DFT results

We ran DFT-PBEsol on SrCaAl4O8 in F-43m (remark: without LO-TO splitting) and found that its highest-frequency Γ mode without LO–TO splitting is 780 cm⁻¹.
We ran HISS on Be₂SnSiAs₄ in #82 (-1.6% biaxial strain in the (110) plane) (remark: without LO-TO splitting) and found that its highest-frequency Γ mode without LO–TO splitting is 591 cm⁻¹.
We ran PET-OMAD-S (machine-learned potential) on Ag2Ga3Al3 in R32 (remark: without LO-TO splitting) and found that its highest-frequency Γ mode without LO–TO splitting is 328 cm⁻¹.
When BaCaAgBi in #216 is calculated with DFT-PBEsol (remark: without LO-TO splitting), the highest-frequency Γ mode without LO–TO splitting is 129 cm⁻¹.